Task: estimate the vdW-DF2 result for Hf4N4At3Br (Fmm2).
Answer: cell volume per atom 26 Å³/atom

Q: What does MACE-MPA-0 (machine-learned potential) give for YHOSe (P2$_1$/m)?
A: The K$_0$ is 57 GPa.